Computed values

- N2TeZr2 [Immm, no. 71], +3% biaxial strain parallel to (001): LDA optical absorption threshold at 10 per micron 2.256 eV, spectral reflectance at 589 nm 36.43 %, RI at 589 nm 4.004, k (589 nm) 0.393, RI at 193 nm 2.094, k (193 nm) 1.727
- Ag2CaS4Si [Pmn21, no. 31]: r2SCAN optical absorption threshold at 10 per micron 3.498 eV, spectral reflectance at 589 nm 18.37 %, RI at 589 nm 2.500, k (589 nm) 0.000, RI at 193 nm 2.085, k (193 nm) 1.384
- normal spinel Al2MgO4, under uniaxial strain of +0.75% in the [111] direction: r²SCAN-L (remark: doubtful: the k-mesh, or the interpolation on it, may be too coarse) optical absorption threshold at 10 per micron 6.276 eV
- AsO8Sc2V [Amm2, no. 38], +2.25% biaxial strain parallel to (001): evGW0@r²SCAN optical absorption threshold at 10 per micron 6.707 eV, spectral reflectance at 589 nm 8.803 %, RI at 589 nm 1.844, k (589 nm) 0.000, RI at 193 nm 2.397, k (193 nm) 0.054